[HSE06] Ni_ad on free-standing ML 2H-WS2: q at E_F = E_VBM + E_g/2 = 0.00 e, stable charge state, max. = 1 e, stable charge state, min. = 0.00 e
[rev-vdW-DF2] an adatom of Na on free-standing monolayer 2H-WSe2: q at E_F = E_VBM + E_g/2 = 1 e
[r²SCAN+rVV10] Nb-on-Mo substitutional defect in suspended monolayer 2H-MoS2 subjected to 2% equibiaxial tension: q at E_F = E_VBM + E_g/2 = -1 e
[dielectric-dependent range-separated hybrid r²SCAN] substitutional point defect I_N in an unsupported h-BN monolayer (remark: a further charge may be stable): q at E_F = E_VBM + E_g/2 = 0.00 e, stable charge state, max. = 2 e, stable charge state, min. = -1 e
[rev-vdW-DF2] interstitial C inside the layer in free-standing monolayer 2H-MoSe2: q at E_F = E_VBM + E_g/2 = 0.00 e